{"formula": "Sr2CdSeO6", "sg": "Fm-3m", "case": "in the unit cell of Ba2CdSeO6", "xc": "r²SCAN", "compression modulus [GPa]": 100}
{"formula": "CoPdAs", "sg": "Pnma", "xc": "PBEsol", "compression modulus [GPa]": 197}
{"formula": "MnPt4Ni4", "sg": "I4/mmm", "xc": "PET-OMat-S (machine-learned potential)", "compression modulus [GPa]": 182}
{"formula": "La2AlO2", "sg": "I4/mmm", "xc": "HSE06", "compression modulus [GPa]": 49}
{"formula": "Hf6HgBi2", "sg": "P-62m", "xc": "PBEsol", "compression modulus [GPa]": 119}
{"formula": "Sr3Zn2Sn2", "sg": "Immm", "xc": "SevenNet-0 (machine-learned potential)", "compression modulus [GPa]": 33}
{"formula": "Hg4STe3", "sg": "P-43m", "xc": "Stillinger-Weber (force field)", "compression modulus [GPa]": 47}
{"formula": "TaNbSi2P2", "sg": "Pm", "xc": "r²SCAN", "remark": "doubtful: the cell's symmetry or starting geometry may have kept it from a lower structure", "compression modulus [GPa]": 137}